Simulation summary

crystal, symmetry, case, theory, remark, result, observed
amorphous SiO2 with 4.1 OH per nm², -, "reaction O-[C3H9Si]* + MoO2Br2 → O-MoOBr2(O[C3H9Si])* at a full inhibitor layer of (dimethylamino)trimethylsilane (bound by SiMe3(NMe2) + H* → SiC3H9* + C2H7N; 2.8 per nm²), 1.45 nm² cell", ωB97M-V//r²SCAN+rVV10, not checked against measurements; one patch of a glass that a learned potential made; the slab has a lower form, transition-state energy relative to the separated reactants 1.10 eV; activation barrier from the adsorbed state 1.61 eV; reaction energy from the separated reactants to the adsorbed products -0.28 eV, -
reaction AlH2(Cp)* → AlH2* + (Cp)* on Al-terminated Al3Ti(110), -, -, RPBE//rev-vdW-DF2, the saddle is mainly another motion than the bond's breaking, activation energy from the adsorbed reactant 0.77 eV; transition-state energy referenced to the vapour-phase reactant -0.56 eV, -
PZT 50/50 (Pb2ZrTiO6), "R3m, rhombohedral", Mo interstitial, G0W0 from r²SCAN + r²SCAN relaxation energies, a lower state may be missing; less sure for a partly filled d or f shell; an unsure finite-size correction; a charge may not be stable; the host's gap is unsure; not converged with the cell's size; not checked against measurements, ε(6+/5+) − E_v 1.74 eV, -
diamond cubic silicon, -, substitutional Nb atom, DD-RSH-CAM, less sure for a partly filled d or f shell, ε(+/0) − E_v 0.32 eV; donor ionization energy (+/0) 0.76 eV; acceptor ionization energy (0/-) 0.68 eV; E_c − ε(0/-) 0.41 eV, "Si (Fd-3m): defect level below the conduction band = 0.62 eV (for Nb, donor, Nb implanted, junction space-charge techniques), defect level below the conduction band = 0.28 eV (for Nb, acceptor, Nb implanted, junction space-charge techniques)"
gas-phase ion-pair formation e⁻ + PH2(OiPr) → PH2⁻ + OiPr⁺ (rearranged) + e⁻, -, -, CCSD(T)//ωB97X-D3(BJ), not checked against measurements, "E_th (thermochemical, 0 K) 7.88 eV", -
gaseous SnCl2, -, name: tin dichloride, ωB97M-V without VV10//ωB97X-D3(BJ), -, μ_tot 3.19 D, -
3C-silicon carbide, "F-43m, cubic", "O incorporated on the C sublattice, q = +1, 1 unpaired spin, without phonon-carrier scattering", PBEsol (partly with r²SCAN force constants) + T-matrix and Boltzmann transport, the same calculation in r2SCAN missed its lab check on dopants that give free carriers; the defect's scattering is probably a little low; leaves out scattering by the defect's spin or reorientation, "lattice contribution to the thermal conductivity at 300 K with 1 × 10¹⁷ defects per cm³ 481 W m⁻¹ K⁻¹; lattice thermal conductivity at 300 K for a defect concentration of 1 × 10¹⁸ cm⁻³ 470 W m⁻¹ K⁻¹; 300 K lattice thermal conductivity at a defect density of 1E19 cm-3 410 W m⁻¹ K⁻¹; lattice thermal conductivity κ_L (300 K, 1e20 defects/cm³) 259 W m⁻¹ K⁻¹; κ_L at 300 K with 1 × 10²¹ defects/cm³ 115 W m⁻¹ K⁻¹", -
bare amorphous InGaZnO4, -, surface Zn atom (bonded to 3 O; 3.0 Å below the surface's top heavy atom), r²SCAN on r²SCAN+rVV10 geometries, "one small patch, and a learned potential made the glass", Q_Bader of Zn (ground state) 1.31 e; Bader charge of Zn with the core hole (hole charge included) 1.89 e, -
reaction Ru(Me-amd)2* → Ru(Me-amd)* + Me-amd* on Ru(10-11), -, "Me-amd: N,N'-dimethylacetamidinate", harmonic transition-state theory on rev-vdW-DF2, this method missed its lab check on barriers; a much lower path may exist; DFT didn't follow the whole path, "log10 k_f(200 °C) in s⁻¹ -2.7; log10 k_f(300 °C) in s⁻¹ 0.4; log10 k_f(400 °C) in s⁻¹ 2.6; log₁₀(k_−1/s⁻¹), reverse step, per site with θ = 1 for each reacting adsorbate, T = 300 °C -0.6", -
"single Mo atom on a pristine 2D GaS sheet, one monolayer thick and freestanding", -, "initial adsorption site, periodic layer of 64 atoms per supercell", r²SCAN+rVV10, -, HOMO energy relative to the vacuum level on the atom's side -4.30 eV; lowest unoccupied level relative to vacuum on the atom side -3.69 eV, -
gas-phase reaction Sn(OMe)2 → SnH(OMe) + HCHO, -, -, ωB97M-V//PBE0-D3(BJ), not checked against measurements, ΔH_298K for the reaction 171.8 kJ/mol; ΔG_rxn at 298 K and 1 bar 128 kJ/mol; ΔG_rxn at 500 K and 1 bar 97 kJ/mol; ΔG_rxn at 700 K and 1 bar 65 kJ/mol, -
gaseous Si2H6, -, 10 Pa in 100 Pa of N2, unimolecular rate theory on ωB97M(2)//PBE0-D3(BJ), the same calculation in ωB97M-V missed its lab check on main-group rates, log10 of an upper bound on the total one-step unimolecular decomposition rate in s⁻¹ at 100 °C -14.2; log10 of an upper bound on the total one-step unimolecular decomposition rate in s⁻¹ at 200 °C -8.0; log10 of an upper bound on the total one-step unimolecular decomposition rate in s⁻¹ at 300 °C -4.1; log10 of an upper bound on the total one-step unimolecular decomposition rate in s⁻¹ at 400 °C -1.5; temperature giving an upper bound of 0.01 s⁻¹ on the total first-order rate constant for one-step unimolecular decomposition 375 °C, -
gas-phase ion-pair formation e⁻ + AlCl3(NHMe2) → AlCl3⁻ + HNMe2⁺ + e⁻, -, -, ωB97M-V//ωB97X-D3(BJ), not checked against measurements, "E_th (thermochemical, 0 K) 8.81 eV", -
CaCu5-type YCu5, -, after r2SCAN structural relaxation, GGA-PBEsol, -, "product of bulk resistivity and electron mean free path for current along a, with constant mean free path 13.3 ×10⁻¹⁶ Ω m²; ρλ along the c axis at constant λ 6.17 ×10⁻¹⁶ Ω m²; ρλ product (constant mean free path, from the direction-averaged conductivity) 9.60 ×10⁻¹⁶ Ω m²", -
a-InGaZnO (In:Ga:Zn = 5:1:3), -, "O atom (bonded to 1 In, 2 Ga and 1 Zn; 2.63 Å from the defect) at an O vacancy holding one H (charge +1; as H on metal; the missing O was bonded to 3 In and 1 Zn; nearest metals Zn at 1.8 Å, In at 2.2 Å, In at 2.3 Å, In at 2.5 Å and In at 3.6 Å)", LAK on r²SCAN geometries, such values missed their lab check; a learned potential made the glass, C_Q (e²qQ/h) of ¹⁷O 2.59 MHz, -
amorphous Al2O3 with 7.2 OH per nm², -, "BCl3 adsorbed, 1.11 nm² cell", ωB97M-V//r²SCAN+rVV10, not checked against measurements; includes a surface proton's move; one patch of a glass that a learned potential made; the slab has a lower form, molecular adsorption energy (negative if bound) -1.98 eV, -
amorphous HfO2 with 6.7 OH per 100 Å² of surface, -, "reaction O-H* + Hf(MeCp)2Me(OMe) → O-Hf(MeCp)2(OMe)* + CH4 (Hf(MeCp)2Me(OMe) = methoxo(methyl)bis(methylcyclopentadienyl)hafnium), A = 1.19 nm² per cell", ωB97M-V//r²SCAN+rVV10, r2SCAN+rVV10 missed its lab check on barriers; a lower path may exist; one patch of a glass that a learned potential made, activation barrier from the adsorbed state 1.17 eV; transition-state energy relative to the separated reactants -0.49 eV, -
a-InGaZnO (In:Ga:Zn = 1:3:2), -, "Ga atom (neighbours O at 1.82, 1.83 and 1.83 Å; H at 1.69 Å; nearest metal Zn at 2.98 Å; 1.69 Å from the defect) at an O vacancy holding two H (charge +2; as one H on metal and a hydroxyl; the missing O was bonded to 2 In, 1 Ga and 1 Zn; nearest metals Ga at 1.7 Å, In at 2.2 Å, Zn at 2.6 Å, In at 2.7 Å and Ga at 3.7 Å)", HSE06 on r²SCAN geometries, such values missed their lab check; a learned potential made the glass, ⁷¹Ga C_Q 17.2 MHz; quadrupolar asymmetry parameter η_Q 0.32, -
organosilicate glass (SiCOH) with two methyl groups to three Si (modelled as Si27C18O45H54), -, one Ne atom, rev-vdW-DF2 on r²SCAN+rVV10 geometries, not checked against measurements; the glass is a bond-switching model, "ΔE_sol (free gas → lowest-energy site, negative if exothermic, median over 5 cells) -0.11 eV", -
a-InGaZnO (In:Ga:Zn = 2:1:1), -, "O atom (bonded to 2 In and 1 Ga; 1.77 Å from the defect) at interstitial H (charge -1; as a hydroxyl; nearest metals In at 2.5 Å, Zn at 2.5 Å, In at 2.6 Å, In at 2.6 Å and Zn at 2.7 Å)", HSE06 on r²SCAN geometries, "such values missed their lab check; a learned potential made the glass; metals trap two of the electrons, and in HSE06 such forms are almost never as stable as charge +1", C_Q (e²qQ/h) of ¹⁷O 4.45 MHz, -
Co(CH2CHCH2)(CO)3 on Co/Si-terminated CoSi(100) with 14.1 preadsorbed Si atoms per nm², -, in-plane cell area 1.56 nm², rev-vdW-DF2, this method missed its lab check on clean surfaces; an adsorbed state may be short-lived; it binds differently on the clean surface, adsorption energy relative to that on the clean surface (positive = destabilized) 1.42 eV, -
"onefold-coordinated O dangling bond (one Si neighbour) near the interface of SiO2 on Si(110), model 2", -, distance from interface 2 into the amorphous SiO2: 3.6 Å, HSE, one site in one model, "net spin magnetic moment in charge state -1 0.00 μB; length of the shortest bond formed by the O atom, with Si, charge state -1 1.529 Å; intrinsic atomic orbital charge, O atom, q = -1 -1.02 e", -
formation of the Ru(PF3)3⁺/PF3⁻ ion pair in electron collisions with free Ru(PF3)4 molecules, -, -, PBE0-D3(BJ)//ωB97X-D3(BJ), not checked against measurements, "E_th (thermochemical, 0 K) 9.43 eV", -
amorphous In-Ga-O with In:Ga = 3:1, -, "In atom (bonded to 6 O at 2.06 to 2.55 Å), quenched sample no. 3, free of defects", LAK on r²SCAN geometries, "such values missed their lab check, which had only other elements; a learned potential made the glass", C_Q (e²qQ/h) of ¹¹⁵In -321 MHz, -